Formula & Case & Method & Remark & C_Q(⁶⁷Zn) [MHz] & η (EFG) \\
\hline
InGaZnO4 (amorphous, low density, 5.24 g/cm³) & Zn atom (bonded to 4 O; 3.59 Å from the defect) at interstitial H (charge -1; as H on metal; nearest metals Zn at 1.6 Å, Zn at 1.7 Å, Ga at 2.7 Å, Zn at 3.1 Å and In at 3.1 Å) & r2SCAN & such values missed their lab check; a learned potential made the glass; usually not the lowest form at this charge & 18.1 & 0.35 \\